Computed values

r2SCAN run on potassium beryllium fluoride (K4BeF6) [Cc] finished: NN Be–F separation = 1.55 Å, NN K–F separation = 2.51 Å
r2SCAN run on Pu-Cu-Al compound PuCu6Al6 [Immm] finished: nearest-neighbour spacing d(Cu–Cu) = 2.49 Å, NN Cu–Al separation = 2.52 Å, NN Pu–Al separation = 2.97 Å
r2SCAN+rVV10 run on I3 La3 Sb1 [I4132] finished: NN La–Sb separation = 3.10 Å, NN La–I separation = 3.33 Å
r2SCAN+rVV10 run on BiPdScSe3 [P21/m] finished: NN Pd–Se separation = 2.54 Å, NN Sc–Se separation = 2.68 Å, NN Bi–Pd separation = 2.87 Å
r2SCAN run on Zr-Fe-Sn compound ZrFeSn [P-62m] finished: NN Fe–Sn separation = 2.67 Å, NN Zr–Fe separation = 2.86 Å
r2SCAN run on zinc manganese nitride (ZnMnN) [Cm] finished: NN Mn–N separation = 1.88 Å, NN Zn–N separation = 1.95 Å
r2SCAN run on GdTbO2S [P3m1] finished: NN Gd–O separation = 2.29 Å, NN Tb–O separation = 2.29 Å, NN Tb–S separation = 2.89 Å
r2SCAN run on barium aluminum ruthenium oxide (Ba5AlRu2O11) [Pnma] finished: NN Al–O separation = 1.74 Å, NN Ru–O separation = 1.87 Å, NN Ba–O separation = 2.50 Å